First-principles data

WSn2S4Se2 in P-1, ordered, space group P-1; r²SCAN+rVV10; density: 5.633 g/cm³; mean distance to the nearest neighbour: 2.482 Å; lattice constant a: 6.927 Å; lattice constant b: 7.422 Å; lattice constant c: 9.395 Å
Sr2MnNbO6 in Fm-3m; r²SCAN; density: 5.574 g/cm³; mean distance to the nearest neighbour: 2.143 Å; lattice constant a: 7.934 Å; mean distance from the Mn site to its 6 nearest neighbours: 1.991 Å
Ge3Si4C3 in Cm, at 4 GPa; r²SCAN; density: 4.378 g/cm³; mean distance to the nearest neighbour: 1.999 Å; change in volume: -2.735 %
NbCo2Ag in Pm-3m; r²SCAN; density: 9.587 g/cm³; mean distance to the nearest neighbour: 2.547 Å; lattice constant a: 6.044 Å
Hf2Mg2C in R-3m; GGA-PBEsol; density: 7.141 g/cm³; mean distance to the nearest neighbour: 2.546 Å; lattice constant a: 3.252 Å; lattice constant c: 31.80 Å; mean distance from the Mg site to its 10 nearest neighbours: 3.208 Å
CeCO in C2/m; GGA-PBEsol; density: 6.486 g/cm³; mean distance to the nearest neighbour: 1.980 Å; lattice constant a: 6.744 Å; lattice constant b: 3.817 Å; lattice constant c: 6.742 Å; β of the conventional cell: 97.22 °
HfScIr2 in Pm-3m; r²SCAN; density: 14.74 g/cm³; mean distance to the nearest neighbour: 2.800 Å; lattice constant a: 6.495 Å
ScZr4TiGe4 in P4/m; r²SCAN; density: 6.534 g/cm³; mean distance to the nearest neighbour: 2.709 Å; lattice constant a: 7.075 Å; lattice constant c: 3.799 Å; mean distance from the Ge site to its 9 nearest neighbours: 2.794 Å
MnNi3 in I4/mmm; GGA-PBEsol; density: 8.924 g/cm³; mean distance to the nearest neighbour: 2.470 Å; lattice constant a: 3.501 Å; lattice constant c: 14.03 Å; mean distance from the Ni site to its 12 nearest neighbours: 2.477 Å
Os6BSi2 in P-62m; r²SCAN; density: 17.61 g/cm³; mean distance to the nearest neighbour: 2.356 Å; lattice constant a: 6.879 Å; lattice constant c: 2.780 Å; mean distance from the Os site to its first shell of neighbours: 2.634 Å
Be2ZnCd2SSe4 in Cm, ordering with Cm symmetry, 67% of pairs unlike; HSE; density: 4.986 g/cm³; mean distance to the nearest neighbour: 2.312 Å
Mg2MnCl6 in C2/m, magnetic moments reversed on every other (110) plane; r²SCAN+rVV10; density: 2.647 g/cm³; mean distance to the nearest neighbour: 2.499 Å
PbSi8C in R3m; r²SCAN; density: 3.735 g/cm³; mean distance to the nearest neighbour: 2.260 Å; lattice constant a: 3.798 Å; lattice constant c: 47.38 Å; mean distance from the Pb site to its 4 nearest neighbours: 2.568 Å
Nb5Ga2C3 in R-3m; r²SCAN; density: 7.712 g/cm³; mean distance to the nearest neighbour: 2.317 Å; lattice constant a: 3.129 Å; lattice constant c: 48.76 Å; mean distance from the Nb site to its first shell of neighbours: 2.201 Å
Li2HgSiS2Se2 in Fmm2; GGA-PBEsol; density: 4.407 g/cm³; mean distance to the nearest neighbour: 2.297 Å; lattice constant a: 7.813 Å; lattice constant b: 8.011 Å; lattice constant c: 11.19 Å; mean distance from the Li site to its 4 nearest neighbours: 2.448 Å
LaZrNO2 in I212121; r²SCAN; density: 6.471 g/cm³; mean distance to the nearest neighbour: 2.188 Å; lattice constant a: 5.882 Å; lattice constant b: 5.892 Å; lattice constant c: 8.180 Å; shortest distance from Zr to another atom: 2.085 Å